Simulation summary

Q: What does DFT (r2SCAN) give for Ba₂MgTaO₆ (Fm3̄m)?
A: The unscreened plasma energy of free electrons is 1.80 eV, the lowest plasmon is 1.24 eV, the width of clear window above plasmon is 3.94 eV, the sunlight absorbed by an opaque piece is 82 %, the daylight through a 10 nm film is 97 % and the mean interband ε2 from 800 to 2500 nm is 1.9.

Q: What does r²SCAN+rVV10 shifted to the HSE06 gap give for KRhTe₂ (R3̄m)?
A: The refractive index at 589 nm (across c) is 4.60 and the refractive index at 589 nm (along c) is 2.83.

Task: estimate the r²SCAN+rVV10 result for P4O7S (P-1).
Answer: nearest neighbours (P–O) 1.45 Å and nearest neighbours (P–S) 1.88 Å

Q: What does r²SCAN with spin–orbit coupling give for KAsH (C2/m)?
A: The valence spin splitting is 0.00 meV, the valence spin splitting coefficient α is 0.00 eV Å, the conduction spin splitting is 0.00 meV and the conduction spin splitting coefficient α is 0.00 eV Å.

Task: estimate the DFT (r2SCAN) result for Zr3Ir2PtZn3 (P-62m).
Answer: unscreened plasma energy of free electrons 3.82 eV, least unscreened plasma energy over polarisations 3.09 eV, lowest plasmon 13.60 eV, sunlight absorbed by an opaque piece 41 %, daylight through a 10 nm film 21 % and width of hyperbolic range 0.00 eV

Task: estimate the r²SCAN+U result for BiCoVO₅ (P1̄).
Answer: elastic constant (C45) 22.4 GPa, elastic constant (C46) 0.9 GPa and elastic constant (C56) 6.1 GPa

Q: What does r²SCAN shifted to the HSE06 gap give for Li₂CaSiSe₄ (I4̄2m)?
A: The calculated onset above band gap is 1.12 eV, the onset of direct absorption at 10 per μm is 4.29 eV, the direct absorption at 589 nm is 0.00 per μm and the efficiency of an ideal solar cell 0.5 μm thick by direct absorption is 0.8 %.

Task: estimate the DFT (r2SCAN) result for Mo₃Al₂GeSi₃ (C2).
Answer: interband ε2 (3 eV) 19 and interband ε2 (5 eV) 20

Q: What does DFT (r2SCAN) give for Ca2RhAg3 (R-3m)?
A: The unscreened plasma energy of free electrons is 4.47 eV, the least unscreened plasma energy over polarisations is 4.41 eV, the lowest plasmon is 8.87 eV, the plasmonic quality −ε1/ε2 at 633 nm is 0.30, the sunlight absorbed by an opaque piece is 36 % and the daylight through a 10 nm film is 23 %.

Q: What does r²SCAN+rVV10 give for BiAuS2 (Cm)?
A: The formation energy is -0.24 eV/atom.

Task: estimate the r²SCAN+U result for InW₂O₂F₆ (Cm).
Answer: mean Bader basin volume (In) 27.7 Å³, mean Bader basin volume (W) 11.0 Å³, mean Bader basin volume (O) 14.1 Å³ and mean Bader basin volume (F) 14.7 Å³

Task: estimate the r²SCAN+rVV10 result for CsNaThI6 (P-31c).
Answer: nearest neighbours (Th–I) 3.08 Å, nearest neighbours (Na–I) 3.18 Å and nearest neighbours (Cs–I) 3.75 Å

Q: What does DFT (r2SCAN) give for Sc₂IrGe (P2₁/m)?
A: The colour CIELAB (L*) is 76, the colour CIELAB (a*) is -1, the colour CIELAB (b*) is 4 and the colour CIELAB (C*) is 4.

Task: estimate the r²SCAN+rVV10 result for NaBrF₆ (C2/m).
Answer: nearest neighbours (Br–F) 1.87 Å and nearest neighbours (Na–F) 2.24 Å

Task: estimate the r²SCAN+U result for MgFeGe₂O₆ (C2/c).
Answer: electrons per atom (filled shells, Fe 3d) 6.2, band centre from the valence band top (filled shells, Fe 3d) -3.39 eV, electrons per atom (filled shells, Ge 4s) 0.5, band centre from the valence band top (filled shells, Ge 4s) -9.54 eV, electrons per atom (filled shells, Ge 4p) 1.0 and band centre from the valence band top (filled shells, Ge 4p) -6.46 eV

Q: What does r²SCAN+U give for Ni₃O₄ (C2/m)?
A: The formation energy is -1.01 eV/atom.

Q: What does DFT (r2SCAN) give for Ca₈Ag₂Ga (Cm)?
A: The magnetisation is 0.001 T and the spin polarisation at Fermi level is -17 %.

Q: What does r²SCAN+rVV10 give for Cs₂Pu₃Br₈ (C2/m)?
A: The formation energy is -1.85 eV/atom.

Task: estimate the DFT (r2SCAN) result for Hf2FePd (P4/mmm).
Answer: nearest neighbours (Hf–Fe) 2.81 Å and nearest neighbours (Hf–Pd) 2.81 Å

Q: What does DFT (r2SCAN) give for YbAgAuSi₂ (I4̄m2)?
A: The volume is 18.4 Å³/atom.

Task: estimate the DFT (r2SCAN) result for NiRh₃Pt₁₂ (P4/mmm).
Answer: mean Bader basin volume (Ni) 10.0 Å³, mean Bader basin volume (Rh) 13.3 Å³ and mean Bader basin volume (Pt) 15.5 Å³

Task: estimate the DFT (r2SCAN) result for Ni₄RuPt₃ (C2/m).
Answer: magnetisation 0.70 T and spin polarisation at Fermi level -57 %

Task: estimate the hybrid DFT (HSE06) result for Rb₂AlHF₄ (P4/mmm).
Answer: calculated least direct gap 7.26 eV and calculated band gap with spin-orbit coupling 6.57 eV

Task: estimate the DFT (r2SCAN) result for Ba6PdAg3 (P21/c).
Answer: states at the Fermi level per eV per atom of its element (Ba 5d) 0.71, states at the Fermi level per eV per atom of its element (Pd 4d) 0.051 and states at the Fermi level per eV per atom of its element (Ag 4d) 0.015